DFT results

tetragonal Ge1 O8 Si1 U2 [I-4] was studied in HSE (remark: doubtful: it includes the strain energy of another functional's geometry), where its E_mix (ref. UGeO4 and USiO4, both I41/a) equals -25.30 meV/atom.